{"formula": "Si(100)-(2×1), with one Br on each dimer atom", "case": "etch step (*Si)2(*SiBr)SiBr + HF(g) → (*Si)2(*SiBr)SiF + HBr(g) (HF replacing Br), 1.18 nm² cell", "xc": "r2SCAN+rVV10", "length of the new Si-F bond in the product [Å]": 1.60}